Simulation summary

Q: What does GGA-PBE give for orthorhombic Ti$_{3}$VO$_{8}$ in C222 (remark: doubtful)?
A: The density of states within about 0.4 eV of the Fermi level is 0.282 states/eV per atom and the spin polarisation near the Fermi level is 90.74 %.